DFT results

When C2 P1 Sc4 (Cmcm) is calculated with DFT-r2SCAN, the plasma frequency is 1.16 eV, the rms Fermi velocity is 2.18 ×10⁵ m/s, the resistivity times mean free path is 95.8 ×10⁻¹⁶ Ω m², the lowest plasma frequency is 0.27 eV, the highest plasma frequency is 1.44 eV and the resistivity times mean free path along best axis is 58.6 ×10⁻¹⁶ Ω m².
When Hf4C2N (C2/m) is calculated with DFT-r2SCAN, the plasma frequency is 3.39 eV, the rms Fermi velocity is 4.43 ×10⁵ m/s, the resistivity times mean free path is 19.9 ×10⁻¹⁶ Ω m², the lowest plasma frequency is 3.22 eV, the highest plasma frequency is 3.51 eV and the resistivity times mean free path along best axis is 18.8 ×10⁻¹⁶ Ω m².
We ran DFT-r2SCAN on V12Ga3Al (Pmmm) and found that its plasma frequency is 1.59 eV, its rms Fermi velocity is 1.45 ×10⁵ m/s, its resistivity times mean free path is 31.3 ×10⁻¹⁶ Ω m², its lowest plasma frequency is 1.45 eV, its highest plasma frequency is 1.81 eV and its resistivity times mean free path along best axis is 24.7 ×10⁻¹⁶ Ω m².
We ran DFT-r2SCAN on Ce2 F1 S3 (Ibam) and found that its plasma frequency is 0.33 eV, its rms Fermi velocity is 0.21 ×10⁵ m/s, its resistivity times mean free path is 110 ×10⁻¹⁶ Ω m², its lowest plasma frequency is 0.12 eV, its highest plasma frequency is 0.43 eV and its resistivity times mean free path along best axis is 69.9 ×10⁻¹⁶ Ω m².
We ran DFT-r2SCAN on In1 Pu2 Tc1 (P4/mmm) and found that its plasma frequency is 3.46 eV, its rms Fermi velocity is 3.04 ×10⁵ m/s, its resistivity times mean free path is 14.0 ×10⁻¹⁶ Ω m², its lowest plasma frequency is 1.45 eV, its highest plasma frequency is 4.11 eV and its resistivity times mean free path along best axis is 10.1 ×10⁻¹⁶ Ω m².
When Ca2 Sr1 (P4/nmm) is calculated with DFT-r2SCAN, the plasma frequency is 3.46 eV, the rms Fermi velocity is 4.36 ×10⁵ m/s, the resistivity times mean free path is 19.9 ×10⁻¹⁶ Ω m², the lowest plasma frequency is 3.29 eV, the highest plasma frequency is 3.55 eV and the resistivity times mean free path along best axis is 19.2 ×10⁻¹⁶ Ω m².
When Al2 Pd8 Zr1 (C2/m) is calculated with DFT-r2SCAN, the plasma frequency is 3.68 eV, the rms Fermi velocity is 4.29 ×10⁵ m/s, the resistivity times mean free path is 16.9 ×10⁻¹⁶ Ω m², the lowest plasma frequency is 3.25 eV, the highest plasma frequency is 3.95 eV and the resistivity times mean free path along best axis is 15.0 ×10⁻¹⁶ Ω m².
When YSc2Pt (Cmcm) is calculated with DFT-r2SCAN, the plasma frequency is 1.96 eV, the rms Fermi velocity is 1.61 ×10⁵ m/s, the resistivity times mean free path is 22.5 ×10⁻¹⁶ Ω m², the lowest plasma frequency is 1.81 eV, the highest plasma frequency is 2.19 eV and the resistivity times mean free path along best axis is 18.0 ×10⁻¹⁶ Ω m².
We ran DFT-r2SCAN on Au2 Ba5 O1 Pd1 (Cmc21) and found that its plasma frequency is 1.57 eV, its rms Fermi velocity is 2.76 ×10⁵ m/s, its resistivity times mean free path is 58.4 ×10⁻¹⁶ Ω m², its lowest plasma frequency is 1.39 eV, its highest plasma frequency is 1.73 eV and its resistivity times mean free path along best axis is 53.4 ×10⁻¹⁶ Ω m².
When In1 Ni2 Zn1 (Fm-3m) is calculated with DFT-r2SCAN, the plasma frequency is 6.88 eV, the rms Fermi velocity is 6.89 ×10⁵ m/s and the resistivity times mean free path is 7.30 ×10⁻¹⁶ Ω m².
We ran DFT-r2SCAN on Rh2 Zn1 Zr1 (P4/mmm) and found that its plasma frequency is 3.18 eV, its rms Fermi velocity is 6.32 ×10⁵ m/s, its resistivity times mean free path is 32.1 ×10⁻¹⁶ Ω m², its lowest plasma frequency is 3.11 eV, its highest plasma frequency is 3.33 eV and its resistivity times mean free path along best axis is 27.7 ×10⁻¹⁶ Ω m².
We ran DFT-r2SCAN on Ir2 La1 Mg3 (C2/m) and found that its plasma frequency is 2.85 eV, its rms Fermi velocity is 4.16 ×10⁵ m/s, its resistivity times mean free path is 27.7 ×10⁻¹⁶ Ω m², its lowest plasma frequency is 2.41 eV, its highest plasma frequency is 3.37 eV and its resistivity times mean free path along best axis is 19.7 ×10⁻¹⁶ Ω m².
When Ag7 Ca3 Mg2 (R-3m) is calculated with DFT-r2SCAN, the plasma frequency is 5.23 eV, the rms Fermi velocity is 7.01 ×10⁵ m/s, the resistivity times mean free path is 14.1 ×10⁻¹⁶ Ω m², the lowest plasma frequency is 4.82 eV, the highest plasma frequency is 5.97 eV and the resistivity times mean free path along best axis is 11.1 ×10⁻¹⁶ Ω m².
When Pd3 Pt2 Sr1 (P6/mmm) is calculated with DFT-r2SCAN, the plasma frequency is 4.74 eV, the rms Fermi velocity is 4.44 ×10⁵ m/s, the resistivity times mean free path is 10.4 ×10⁻¹⁶ Ω m², the lowest plasma frequency is 3.86 eV, the highest plasma frequency is 6.14 eV and the resistivity times mean free path along best axis is 6.47 ×10⁻¹⁶ Ω m².
We ran DFT-r2SCAN on Rh1 Ru2 Sc4 Sn1 (R-3m) and found that its plasma frequency is 3.81 eV, its rms Fermi velocity is 5.77 ×10⁵ m/s, its resistivity times mean free path is 20.3 ×10⁻¹⁶ Ω m², its lowest plasma frequency is 3.57 eV, its highest plasma frequency is 3.93 eV and its resistivity times mean free path along best axis is 19.1 ×10⁻¹⁶ Ω m².
When Ba2PdGa5 (Cmcm) is calculated with DFT-r2SCAN, the plasma frequency is 2.87 eV, the rms Fermi velocity is 4.94 ×10⁵ m/s, the resistivity times mean free path is 31.8 ×10⁻¹⁶ Ω m², the lowest plasma frequency is 1.62 eV, the highest plasma frequency is 3.41 eV and the resistivity times mean free path along best axis is 24.0 ×10⁻¹⁶ Ω m².